First-principles data

According to r²SCAN, Ag5Cr2F12 [C2/m] has a bulk modulus K of 59 GPa.
According to r2SCAN+U, Li4Mn2Ti3V3O16 [P1] has a bulk modulus K of 122 GPa.
According to r²SCAN, LiNpRh2 [Fm-3m] has a bulk modulus K of 125 GPa.
According to r²SCAN, Mg2HgZnS4 [Pmn21] has a bulk modulus K of 63 GPa.
According to r²SCAN, Ba4P [Fdd2] has a bulk modulus K of 13 GPa.
According to r²SCAN, BaCu3As2 [C2/m] has a bulk modulus K of 65 GPa.
At the r²SCAN level, Gd4SiS3 [R-3m] shows a bulk modulus K of 81 GPa.
According to r²SCAN, Ho2W2C3 [C2/m] has a bulk modulus K of 184 GPa.
At the r²SCAN level, SrPbO2 [P21/c] shows a bulk modulus K of 58 GPa.
At the r²SCAN level, CsCu3S3 [Pm-3n] shows a bulk modulus K of 70 GPa.
According to r²SCAN, Ca2LaAgF8 [P4/mmm] has a bulk modulus K of 83 GPa.
At the r²SCAN level, La3BiO6 [C2/m] shows a bulk modulus K of 102 GPa.
According to r²SCAN, CaV4O6 [Cmcm] has a bulk modulus K of 177 GPa.
According to r²SCAN, scandium chromite [R3c] has a bulk modulus K of 205 GPa.
At the r²SCAN level, Cu2GeTe2S [Imm2] shows a bulk modulus K of 61 GPa.
According to GGA-PBEsol, Nb2Co3Ga2 [R3m] has a bulk modulus K of 200 GPa.